DFT results

HSE06 predicts that N on O's site next to N on O's site in monoclinic ZrO2 [P21/c] (charge +2, spin 1, on the O site with 3 Zr at a mean 2.09 Å and the O site with 3 Zr at a mean 2.09 Å, about C1 symmetry) (remark: such values missed their lab check; the ground state is unsure; not corrected for spin contamination; values under 150 MHz may be the supercell's) has a spin-spin contribution to the zero-field splitting D of 17696 MHz and an unsigned ZFS E value (electron spin dipolar term only) of 65 MHz. PBEsol ΔSCF on r²SCAN+rVV10 geometries gives an Al atom (in CH2Al; bonded to C, and to 3 O of the surface) of the adsorbed product of the step O-AlMe2* → O-Al(CH2)* + CH4 (earlier: AlMe3 monomer binds at O-H and loses Me as CH4) on hydroxylated α-Al₂O₃(0001) termination with 15.3 μ-OH/nm² (adsorbed at a surface density of 0.73 × 10¹⁴ per cm²) (remark: its lab check passed, but had no case like this; its calibration, in a metal, may not carry over; the product may have lower forms) an Al 2p3/2 BE (vs. E_vac of the adsorbate-free surface, one-point calibration to experiment) of 76.59 eV. r2SCAN predicts that an O atom (bonded to 1 In and 3 Zn; 2.88 Å from the defect) at an O vacancy holding one H (charge +1; as H on metal; the missing O was bonded to 2 In and 1 Zn; nearest metals Zn at 1.9 Å, In at 2.2 Å, In at 2.5 Å, Zn at 3.2 Å and In at 3.2 Å) in amorphous In-Zn oxide (In:Zn = 5:1) (remark: such values missed their lab check; a learned potential made the glass; the sign means little, as η is near 1) has a ¹⁷O quadrupolar coupling constant C_Q of -2.51 MHz and an EFG asymmetry parameter η of 0.90. r2SCAN predicts that an O atom (bonded to 2 In and 2 Ga; 2.67 Å from the defect) at interstitial H (charge -1; as a hydroxyl; nearest metals In at 2.6 Å, In at 2.6 Å, Ga at 2.7 Å, Ga at 2.8 Å and Ga at 3.0 Å) in amorphous In-Ga-Zn oxide (In:Ga:Zn = 1:2:1) (remark: not checked against measurements; a learned potential made the glass; metals trap two of the electrons, and in HSE06 such forms are almost never as stable as charge +1; includes a lasting rearrangement of the glass; without the cell's charged background, about 0.2 eV higher per unit of positive charge; with the core hole its sign may differ) has a ΔEB(O 1s, initial state) with respect to the pristine-film O average of 0.25 eV and an O 1s BE shift (initial state only, same atom, defective minus pristine) of -0.10 eV.